DFT results

When GaBAs2 in P-6m2 is calculated with DFT-PBE (remark: doubtful: it includes the strain energy of another functional's geometry), the formation enthalpy is 0.66 eV per atom.

We ran DFT (LDA) on HfZrO4 in Pmmn (remark: doubtful: it includes the strain energy of another functional's geometry) and found that its formation enthalpy is -3.84 eV per atom.

We ran DFT-PBE on tetragonal Ga$_{3}$PSb$_{2}$ in I$\bar{4}$m2, no. 119 and found that its formation enthalpy is -0.20 eV per atom.

When rhombohedral Li$_{2}$O$_{6}$SnW in R3, no. 146 is calculated with optB88-vdW (remark: doubtful: it includes the strain energy of another functional's geometry), the formation enthalpy is -2.27 eV per atom.

We ran PBE+U on Cd4Co6MoO16 in Fmm2 and found that its formation enthalpy is -1.37 eV per atom.

When hexagonal HfLu in P$\bar{6}$m2, no. 187 is calculated with DFT-PBE, the formation enthalpy is 0.08 eV per atom.

We ran DFT-PBE on cubic AgAl$_{5}$Se$_{8}$ in F$\bar{4}$3m, no. 216 and found that its formation enthalpy is -0.74 eV per atom.

We ran DFT-PBE on rhombohedral ordered Mg$_{0.5}$Zn$_{0.5}$O in R$\bar{3}$m, no. 166 and found that its formation enthalpy is -1.98 eV per atom.

We ran DFT-PBE on rhombohedral C$_{5}$CrHf$_{2}$Nb$_{2}$ in R3m, no. 160 (remark: doubtful: it includes the strain energy of another functional's geometry) and found that its formation enthalpy is -0.61 eV per atom.

We ran DFT-PBE on MnFeNi6 in Cmmm (remark: doubtful: it includes the strain energy of another functional's geometry) and found that its formation enthalpy is -0.11 eV per atom.

We ran PET-OMAD-S+D3(BJ) (machine-learned potential) on Y2ScAlN4 in P2/m and found that its formation enthalpy is -1.76 eV per atom.

When cubic AsCr$_{6}$Si in Pm$\bar{3}$, no. 200 is calculated with MACE-MPA-0 (machine-learned potential), the formation enthalpy is -0.21 eV per atom.

When Sc2SnSiO7 in Cm is calculated with MACE-MPA-0+D3(BJ) (machine-learned potential), the formation enthalpy is -2.99 eV per atom.

When tetragonal Hf$_{2}$O$_{8}$PbSi in I$\bar{4}$m2, no. 119 is calculated with MACE-MPA-0 (machine-learned potential), the formation enthalpy is -2.69 eV per atom.

We ran DFT-PBE on orthorhombic AgNbO$_{3}$ in Cmcm, no. 63 (remark: doubtful: it includes the strain energy of another functional's geometry) and found that its formation enthalpy is -1.83 eV per atom.

We ran DFT (LDA) on CsCl-type InRh (remark: doubtful: it includes the strain energy of another functional's geometry) and found that its formation enthalpy is -0.43 eV per atom.